Simulation summary

| compound | functional | remark | Em(Ar_i) along [12̄0], interstitial or interstitialcy [eV] |
|---|---|---|---|
| Ar diffusion along the Σ5 (210)[001] symmetric tilt grain boundary in fcc Rh | DFT (PBEsol) | the same calculation in r2SCAN missed its lab check; may depend on the cell's width | 1.49 |